Simulation summary

With GGA-PBEsol, we obtain for UPO (P4/nmm) (remark: without LO-TO splitting) a highest-frequency Γ mode without LO–TO splitting of 365 cm⁻¹.
With GGA-PBEsol, we obtain for MoFeIr2 (P4/mmm) (remark: without LO-TO splitting) a highest-frequency Γ mode without LO–TO splitting of 205 cm⁻¹.
With SevenNet-l3i5+D3(BJ) (machine-learned potential), we obtain for KLaTi2O6 (C2/m) (remark: without LO-TO splitting) a highest-frequency Γ mode without LO–TO splitting of 819 cm⁻¹.
Calculations on BaCoO2 (P4/nmm) with PET-OMat-S (machine-learned potential) (remark: not the ground state; without LO-TO splitting) yield a highest-frequency Γ mode without LO–TO splitting of 436 cm⁻¹.